First-principles data

1. C<sub>2</sub>Ge<sub>3</sub>Si<sub>5</sub> (I-4m2, #119), +3% biaxial strain parallel to (001): DFT (PBE) density of states within about 0.2 eV of the Fermi level 0.085 states/eV per atom, energy relative to the unstrained cell 15.99 meV/atom, mean in-plane stress, positive in tension 5.180 GPa
2. Zn6Cu2CO (P4/mmm): DFT (r2SCAN) density of states within about 0.2 eV of the Fermi level 0.245 states/eV per atom
3. Al<sub>2</sub>CCo<sub>6</sub> (P4/mmm, #123): DFT (r2SCAN) density of states within about 0.2 eV of the Fermi level 0.614 states/eV per atom, spin polarisation near the Fermi level -14.36 %, largest spin moment on one atom 1.595 μB
4. Co<sub>3</sub>Ti (I4/mmm, #139): DFT (PBEsol) density of states within about 0.2 eV of the Fermi level 1.277 states/eV per atom, mean Fermi velocity 2.140 10⁵ m/s, spin polarisation near the Fermi level -56.73 %, largest spin moment on one atom 1.138 μB, Drude plasma energy (mean over directions) 4.396 eV, Drude plasma energy (in the basal plane) 4.350 eV
5. NaGaSeTe (P4/mmm), on the lattice of CuGaSeTe: vdW-DF-C09 density of states within about 0.2 eV of the Fermi level 0.539 states/eV per atom, mean Fermi velocity 3.926 10⁵ m/s
6. HfTe<sub>8</sub>W (P422, #89): revPBE density of states within about 0.2 eV of the Fermi level 0.301 states/eV per atom
7. Bi<sub>2</sub>NaZn<sub>4</sub> (R-3m, #166): DFT (PBEsol) density of states within about 0.2 eV of the Fermi level 0.285 states/eV per atom
8. Pt (Fm-3m): SCAN density of states within about 0.2 eV of the Fermi level 1.619 states/eV per atom, mean Fermi velocity 4.678 10⁵ m/s, shear modulus (Hill average) 40.28 GPa, Young's modulus (Hill average) 115.6 GPa, elastic constant C11 349.3 GPa, elastic constant C12 268.1 GPa [experiment: shear modulus 60.8 GPa (293 K), Young's modulus 170 GPa (fcc, 293 K), C11 346.7 GPa (single crystal, 300 K), C12 251 GPa (cubic, single crystal, 298 K)]
9. Mn2Co3Ni3 (Pmm2), +4.5% shear strain between [100] and [001]: DFT (r2SCAN) density of states within about 0.2 eV of the Fermi level 0.723 states/eV per atom, spin polarisation near the Fermi level -32.69 %, largest spin moment on one atom 3.347 μB
10. C<sub>2</sub>HfTa (P4/mmm, #123), lattice fixed to that of TaNbC<sub>2</sub>: DFT (PBEsol) density of states within about 0.2 eV of the Fermi level 0.258 states/eV per atom, mean Fermi velocity 8.173 10⁵ m/s
11. CsCl-type CuZr: revPBE density of states within about 0.2 eV of the Fermi level 1.262 states/eV per atom, mean Fermi velocity 2.991 10⁵ m/s, spin polarisation near the Fermi level -9.15 %, energy relative to the Cm structure 19.37 meV/atom
12. NbS<sub>3</sub>SeSn (P3m1, #156), lattice fixed to that of VSnS<sub>3</sub>Se: DFT (PBEsol) density of states within about 0.2 eV of the Fermi level 0.408 states/eV per atom
13. FeSe, 2D slab: DFT (PBE) (remark: doubtful) density of states within about 0.2 eV of the Fermi level 0.677 states/eV per atom
14. LaTh (Pm-3m, #221): WC density of states within about 0.2 eV of the Fermi level 2.249 states/eV per atom, mean Fermi velocity 3.313 10⁵ m/s
15. Re<sub>2</sub>SSe<sub>2</sub>Te (P3m1, #156): WC density of states within about 0.2 eV of the Fermi level 0.817 states/eV per atom
16. SbTi<sub>3</sub> (Pm-3n, #223): MS2 density of states within about 0.2 eV of the Fermi level 1.620 states/eV per atom
17. rock-salt NbC (Fm-3m): SCAN density of states within about 0.2 eV of the Fermi level 0.350 states/eV per atom, mean Fermi velocity 8.515 10⁵ m/s
18. Cd<sub>3</sub>In (Immm, #71), +0.8% [100] uniaxial strain: PBE+D3(BJ) density of states within about 0.2 eV of the Fermi level 0.344 states/eV per atom, mean Fermi velocity 11.79 10⁵ m/s, uniaxial stress, positive in tension 0.486 GPa
19. Fe<sub>6</sub>SiZn (P2/m, #10): TPSS density of states within about 0.2 eV of the Fermi level 0.604 states/eV per atom, spin polarisation near the Fermi level -2.92 %, largest spin moment on one atom 2.502 μB
20. NbO<sub>6</sub>TaZr (P3m1, #156): BLYP density of states within about 0.2 eV of the Fermi level 0.809 states/eV per atom
21. Ag<sub>3</sub>Pt (Pm-3m, #221), +2.25% biaxial strain parallel to (001): DFT (r2SCAN) density of states within about 0.2 eV of the Fermi level 0.278 states/eV per atom, mean Fermi velocity 10.04 10⁵ m/s, energy relative to the unstrained cell 5.481 meV/atom, mean in-plane stress, positive in tension 1.912 GPa
22. Nb<sub>2</sub>Si<sub>5</sub>Ta<sub>2</sub>W (R-3m, #166): PW91 density of states within about 0.2 eV of the Fermi level 0.626 states/eV per atom
23. ZrVC2 (R-3m): DFT (r2SCAN) density of states within about 0.2 eV of the Fermi level 0.422 states/eV per atom, mean Fermi velocity 4.246 10⁵ m/s
24. Fe<sub>6</sub>GaSn (P-6m2, #187), antiferromagnetic order between adjacent (0001) planes: SCAN density of states within about 0.2 eV of the Fermi level 0.845 states/eV per atom, spin polarisation near the Fermi level -7.53 %, largest spin moment on one atom 2.528 μB
25. B2 AlNi, +4.5% biaxial strain parallel to (111): DFT (PBEsol) density of states within about 0.2 eV of the Fermi level 0.438 states/eV per atom, mean Fermi velocity 7.048 10⁵ m/s, energy relative to the unstrained cell 51.59 meV/atom, mean in-plane stress, positive in tension 14.52 GPa
26. monoclinic NbTi3Si3Ge (Pm, monoclinic), +2% uniaxial strain along [100]: LAK density of states within about 0.2 eV of the Fermi level 0.528 states/eV per atom
27. CoPd2Ni (P2/m): optB88-vdW density of states within about 0.2 eV of the Fermi level 1.348 states/eV per atom, mean Fermi velocity 2.478 10⁵ m/s, spin polarisation near the Fermi level -78.23 %, largest spin moment on one atom 1.889 μB
28. CoTi (P-6m2, #187): revTPSS density of states within about 0.2 eV of the Fermi level 1.366 states/eV per atom, mean Fermi velocity 2.229 10⁵ m/s
29. L12 AgAu<sub>3</sub>: PBE+SOC density of states within about 0.2 eV of the Fermi level 0.280 states/eV per atom, mean Fermi velocity 9.332 10⁵ m/s
30. S<sub>2</sub>Se<sub>2</sub>SnW (P3m1, #156): DFT (PBEsol) density of states within about 0.2 eV of the Fermi level 0.286 states/eV per atom
31. tetragonal perovskite O<sub>3</sub>RuSr (I4/mcm, #140): WC density of states within about 0.2 eV of the Fermi level 0.479 states/eV per atom, spin polarisation near the Fermi level -24.07 %, largest spin moment on one atom 1.180 μB [experiment: O3RuSr (perovskite, Pnma): ordered moment 1.4 μB (for Ru, neutron diffraction)]
32. WVS3Se (P3m1), +1.6% biaxial strain in the (0001) plane: PBE+D3(BJ) density of states within about 0.2 eV of the Fermi level 0.245 states/eV per atom, spin polarisation near the Fermi level -41.67 %, largest spin moment on one atom 0.681 μB, energy relative to the unstrained cell 6.915 meV/atom, mean in-plane stress, positive in tension 3.805 GPa